DFT results

SrAgP in P63/mmc, germanium-for-phosphorus substitution (Ge_P), on 1 of 8 sublattice sites by PBEsol (remark: doubtful) => net spin magnetisation per cell 0.425 Bohr magnetons, largest on-site spin moment 0.056 Bohr magnetons
Ba2Bi2O5 in Pnma by MACE-MPA-0 (machine-learned potential) => ΔE_f -2.1 eV per atom
PdSn6Bi2 in P31m, Pb substituting for Bi, 1 in 6 by optB88-vdW => D(E) averaged from about 0.4 eV below to about 0.4 eV above E_F 0.440 states/eV per atom
YHfNi2Al4 in Amm2 by PBEsol => volume 16 Å3/atom
Hf5Bi4 in I4/m by r2SCAN => D(E) averaged from about 0.4 eV below to about 0.4 eV above E_F 0.872 states/eV per atom
Ti2ZnAl in P4/mmm, (110) surface, 5.9 Å film by r2SCAN => computed E_g 0.0 eV
CdZn5S5Se in Cm, P substituting for S (site 1 of 5), 1 in 15 by HSE06 => computed max. energy gap near E_F 2.089 eV, computed HOMO-LUMO gap 0.000 eV
WMo2VTe8 in Pmm2, neutral vacant tellurium site (Va_Te) (site 3 of 4), cell size N_atoms = 24 by vdW-DF-cx (remark: doubtful: the cell, or its vacuum, may be too small for this result) => D(E) averaged from about 0.4 eV below to about 0.4 eV above E_F 0.369 states/eV per atom, spin polarization near the Fermi level 4.22 %, net spin magnetisation per cell 1.201 Bohr magnetons, largest on-site spin moment 1.292 Bohr magnetons
Ni3Fe in P63/mmc, (0001) face, thickness t = 6.0 Å by SevenNet-0 (machine-learned potential) => surface energy per unit area 1.7 J m⁻²
LiF (lithium fluoride) in I4/mmm, oxygen-for-fluorine substitution (O_F), -1.6% equibiaxial strain parallel to (001), O doping level 12.5% by PBEsol => net spin magnetisation per cell 1 Bohr magnetons, largest on-site spin moment 0.672 Bohr magnetons
Nb2RhAl3 in P63/mmc, (10-10) surface, 9.0 Å film by PBEsol => surface energy per unit area 2.1 J m⁻²
Ba2Pd6BAs in R-3m by r2SCAN => D(E) averaged from about 0.4 eV below to about 0.4 eV above E_F 0.483 states/eV per atom